Computed values

Calculations on a neutral Ti vacancy in TiSi2 (Fddd) with DFT (r2SCAN) (remark: not checked against measurements) yield a formation energy (against bulk Ti) of 4.16 eV.